According to r2SCAN, LuNi5 in P6/mmm (+1% uniaxial strain along [0001]) has an average DOS within approximately ±0.2 eV of the Fermi level of 0.739 states/eV per atom, a spin polarization near EF of -52.78 % and a largest local spin magnetic moment μ_spin of 0.461 Bohr magnetons.
At the LDA level, MgCoSn2 in Cmcm, orthorhombic (using the MgIrSn2 cell parameters) shows an average DOS within approximately ±0.2 eV of the Fermi level of 0.456 states/eV per atom.
According to HSE06, YbCo2Ga2 in I4/mmm, tetragonal (-3% (001) biaxial strain, out-of-plane dimension fixed) has an average DOS within approximately ±0.2 eV of the Fermi level of 0.552 states/eV per atom.
At the PBEsol level, TiRuNi3Al3 in Amm2, orthorhombic (uniaxial strain ε = +1.6% along [100]) shows an average DOS within approximately ±0.2 eV of the Fermi level of 0.611 states/eV per atom, a strain-induced change in total energy of 2.193 meV per atom and a uniaxial stress (tension positive) of 3.862 GPa.
According to GAM, Fe7Ni3 in C2/m, monoclinic has an average DOS within approximately ±0.2 eV of the Fermi level of 0.890 states/eV per atom, a spin polarization near EF of -71.27 % and a largest local spin magnetic moment μ_spin of 2.740 Bohr magnetons.
According to r2SCAN, Ni3Pt2Ga in Cmmm has an average DOS within approximately ±0.2 eV of the Fermi level of 1.022 states/eV per atom.
At the r²SCAN+rVV10 level, ScNi2Pt2Au in Imm2, orthorhombic ((001) biaxial strain, ε = +1.6%) shows an average DOS within approximately ±0.2 eV of the Fermi level of 0.734 states/eV per atom, a strain-induced change in total energy of 6.481 meV per atom and a mean in-plane stress σ∥ (positive = tensile) of 4.346 GPa.
At the MS-B86bl level, Sr4GaSi3 in Pmm2, orthorhombic (uniaxial strain ε = +0.5% along [001]) shows an average DOS within approximately ±0.2 eV of the Fermi level of 0.286 states/eV per atom.
At the LDA level, Hf3MoC3N in Amm2 shows an average DOS within approximately ±0.2 eV of the Fermi level of 0.344 states/eV per atom.
At the PBEsol level, WSi in P213, cubic (uniaxial [111] strain of +4.5%, laterally clamped) shows an average DOS within approximately ±0.2 eV of the Fermi level of 0.620 states/eV per atom, a strain-induced change in total energy of 35.65 meV per atom and a uniaxial stress (tension positive) of 17.03 GPa.
According to LDA, Zr2VN3 in Immm, orthorhombic (uniaxial strain ε = +0.5% along [100]) has an average DOS within approximately ±0.2 eV of the Fermi level of 0.534 states/eV per atom, a spin polarization near EF of 28.48 % and a largest local spin magnetic moment μ_spin of 1.214 Bohr magnetons.
According to r2SCAN, ordered Y2In0.5Ga0.5N in P-6m2, hexagonal has an average DOS within approximately ±0.2 eV of the Fermi level of 0.504 states/eV per atom, a shear modulus (VRH average) of 56.00 GPa, a polycrystalline Young's modulus (Hill) of 139.9 GPa, a single-crystal elastic constant C11 of 165.1 GPa, a single-crystal elastic constant C12 of 54.00 GPa and a single-crystal elastic constant C13 of 58.63 GPa.